Computed values

Calculations on Fe3Ni2Cu3 [P4mm] (double counting: fixed, bands: pbesol, kelvin: 600) with PBEsol+DMFT at 600 K with a fixed double counting yield a smaller of the magnetic-ion shares of the valence and conduction band edge states in DMFT, taken as 0 when no gap exists or a wide band sets it of 0.00 % and a mean persistent Fe moment (DMFT) of 2.31 μB.

With r2SCAN meta-GGA, we obtain for Sr₄Fe₆O₁₂Te [I4̄3m] a largest local moment of 3.51 μB, a magnetization of 0.00 T and a ferromagnetic stabilization energy relative to the lowest competing magnetic order of -448 meV per magnetic atom.

Calculations on BiInTe [P2₁/m] (without spin polarization) with r²SCAN+rVV10 yield a calculated density of 6.44 g/cm^3 and an E_coh of 2.81 eV/atom.

Calculations on FeSc₂TaS₆ [Imma] with r²SCAN+rVV10 yield a cell volume per atom of 20.4 Å^3/atom.

Calculations on Y₄N₂SeS₂ [C2/m] with r2SCAN meta-GGA yield a cell volume per atom of 21.9 Å^3/atom.

With r2SCAN meta-GGA, we obtain for MnPd8 [C2/m] a calculated density of 11.21 g/cm^3, a ΔE vs. competing phases of -3 meV per atom, an E_coh of 4.18 eV/atom and an electronic DOS g(EF) of 0.87 per eV per atom.

Calculations on Cu₃Re₂O₁₀ [R3̄m] with r²SCAN+U yield a calculated density of 5.09 g/cm^3 and a ΔE vs. competing phases of 99 meV per atom.

Calculations on In₃O₅ [Cmcm] with r2SCAN meta-GGA yield a cell volume per atom of 12.8 Å^3/atom.

With r2SCAN meta-GGA, we obtain for ScPd₂Al [P6₃/mmc] a magnetic moment of 0.00 μ_B/atom.

With r²SCAN+rVV10, we obtain for TcCCl₇ [P1̄] a ΔE vs. competing phases of 6 meV per atom.

Calculations on TiTa₃N₄ [Pm3̄m] with PBEsol+DMFT at 600 K, paramagnetic yield a DMFT mass enhancement 1/Z of 1.07, a DMFT Sommerfeld coefficient per mole of formula units of 8.6 mJ/(mol K²), an instantaneous local moment from dynamical mean-field theory of 1.46 μB, a long-lived local magnetic moment (DMFT) of 0.11 μB and a PM-state E_gap (DMFT) of 0.0 eV.

Calculations on a GdSc₄Fe₅(101) slab [P4/m] with r2SCAN meta-GGA yield a vacuum work function of 3.20 eV.